First-principles data

eta carbide (Fe<sub>2</sub>C) by hybrid DFT (HSE06) (remark: doubtful) → atomic volume 9.8 Å³/atom